{"compound": "4H-silicon carbide", "system": "complex formed by O substituting for C and B substituting for C, in its lowest form at each charge", "method": "r²SCAN", "remark": "not checked against measurements", "defect relaxation volume for q = 0 [Å^3]": 6.4, "slope of the defect formation energy versus biaxial strain in the (001) plane (tensile positive) for charge state 0 [meV/%]": -228, "rate of change of the formation energy with uniaxial-stress tensile strain along [100], q = 0, lowest value over orientations [meV/%]": -132, "dE_f/dε for uniaxial stress ∥ [100] (ε > 0 in tension, q = 0, max. over orientations) [meV/%]": -10}
{"compound": "wurtzite aluminum nitride", "system": "interstitial Si, in the lowest form on its migration path", "method": "PBEsol", "remark": "depends on the cell's size; a rival form or path lies close; not checked against measurements", "V_rel (q = +4, EF = VBM) [Å^3]": 8.2, "relaxation volume of the defect with charge +4, electron chemical potential at the CBM [Å^3]": 34.6}
{"compound": "diamond cubic silicon", "space_group": "#227", "system": "interstitial B, in its lowest form at each charge", "method": "HSE06", "V_rel (q = -1, EF = VBM) [Å^3]": 1.1, "relaxation volume of the defect with charge -1, electron chemical potential at the CBM [Å^3]": 3.9, "lower bound over defect orientations of the formation energy change per unit tensile biaxial strain in the (001) plane, charge -1, Fermi level at VBM [meV/%]": -43, "max. slope of formation energy vs. (001) biaxial tensile strain across orientational variants of the defect, q = -1, EF = VBM [meV/%]": 9, "dE_f/dε for uniaxial stress ∥ [110] (ε > 0 in tension, q = -1, EF = E_VBM, min. over orientations) [meV/%]": -111, "max ∂E_form/∂ε for [110] uniaxial stress, tension positive, maximum taken over orientations, charge state q = -1, εF = VBM [meV/%]": 74}
{"compound": "beta-silicon nitride", "system": "complex formed by interstitial H and interstitial H, in its lowest form at each charge", "method": "DD-r²SCAN", "remark": "the pair may not be bound; not checked against measurements", "V_rel (q = +2, EF = VBM) [Å^3]": 4.5, "relaxation volume of the defect with charge +2, electron chemical potential at the CBM [Å^3]": 9.1, "slope of defect formation energy vs. (001) biaxial tensile strain, charge state +2, Fermi level at VBM [meV/%]": -167, "linear coefficient of E_f(ε) for uniaxial stress in the [100] direction, ε > 0 in tension, charge state +2, εF at the VBM [meV/%]": -48}
{"compound": "body-centered cubic molybdenum", "system": "substitutional Re atom", "method": "PBEsol", "remark": "this method missed its lab check", "Ω_rel [Å^3]": -0.8, "biaxial strain coefficient of the formation energy, (110) plane, tensile strain positive [meV/%]": 15, "strain derivative of the defect formation energy under uniaxial tension along [100] [meV/%]": 7}
{"compound": "rock-salt titanium mononitride", "space_group": "#225", "system": "Al substituting for Ti", "method": "RPBE", "remark": "not checked against measurements", "Ω_rel [Å^3]": -1.8, "biaxial strain coefficient of the formation energy, (001) plane, tensile strain positive [meV/%]": 45, "strain derivative of the defect formation energy under uniaxial tension along [100] [meV/%]": 18}
{"compound": "α-aluminium oxide", "space_group": "#167", "system": "interstitial H, in the lowest form on its migration path", "method": "r²SCAN", "remark": "not checked against measurements", "V_rel (q = -1, EF = VBM) [Å^3]": 5.3, "relaxation volume of the defect with charge -1, electron chemical potential at the CBM [Å^3]": -2.7}
{"compound": "zinc-blende Si0.5Ge0.5", "system": "S substituting for Si, an ordered alloy, in its lowest form at each charge", "method": "r²SCAN", "remark": "not checked against measurements", "V_rel (q = +1, EF = VBM) [Å^3]": 4.8, "relaxation volume of the defect with charge +1, electron chemical potential at the CBM [Å^3]": 2.0, "slope of defect formation energy vs. (001) biaxial tensile strain, charge state +1, Fermi level at VBM [meV/%]": -33, "linear coefficient of E_f(ε) for uniaxial stress in the [110] direction, ε > 0 in tension, charge state +1, εF at the VBM [meV/%]": -16}
{"compound": "α-aluminum", "system": "substitutional Zr atom", "method": "RPBE", "remark": "the same calculation in PBEsol missed its lab check", "Ω_rel [Å^3]": 8.2, "biaxial strain coefficient of the formation energy, (111) plane, tensile strain positive [meV/%]": -42, "strain derivative of the defect formation energy under uniaxial tension along [100] [meV/%]": -11}
{"compound": "Cu2Al3", "space_group": "#164", "system": "interstitial Cu", "method": "r²SCAN", "Ω_rel (supercell size: 180 sites) [Å^3]": 5.1, "minimum interatomic distance between the defect atom and Al [Å]": 2.56, "Bader net charge of the copper atom forming the defect [e]": -1.31}
{"compound": "ordered Hf0.5Zr0.5O2", "space_group": "#7", "system": "complex formed by a vacant O site and N substituting for O, an ordered alloy, in its lowest form at each charge", "method": "HSE06", "remark": "not checked against measurements", "defect relaxation volume for q = 0 [Å^3]": 0.3}
{"compound": "Zr4Al3", "space_group": "P6/mmm", "system": "Al on Zr's site, the 2d Zr site", "method": "r²SCAN", "Ω_rel (supercell size: 189 sites) [Å^3]": -6.2, "minimum interatomic distance between the defect atom and Zr [Å]": 3.12, "Bader net charge of the aluminum atom forming the defect [e]": -0.39}